| formula | symmetry | case | functional | E_vac − EF [eV] |
|---|---|---|---|---|
| TiPo | P63/mmc | (10-10) surface, 12.9 Å film | HSE06 | 3.96 |
| HfSe3 | - | I substituting for Se (3-fold site) in a sheet, 1 in 48 | vdW-DF3-opt2 | 5.42 |